DFT results

dissociation of adsorbed MoO2F2 into adsorbed MoOF2 and O on Mo(110) by RPBE//rev-vdW-DF2 (remark: this method puts whole depositions too far uphill) => reaction energy E_rxn, non-interacting separate adsorbates -0.38 eV
Si substituting for Cu at the (101)[010] symmetric tilt grain boundary in θ-CuAl2, 1.08 solute atoms per nm² by PBEsol + Landauer transport (remark: the same calculation in r2SCAN missed its lab check on pure metals' clean boundaries; a lower structure of the clean boundary exists; the solute hardly binds there; the solute's site lies off the boundary plane; may not be converged) => change in specific resistance relative to the clean grain boundary 0.066 fΩ m², Sharvin-corrected specific resistance 0.704 fΩ m², average probability of electron reflection 41.6 %, ballistic Landauer conductance per unit area 0.5909 ×10¹⁵ S/m²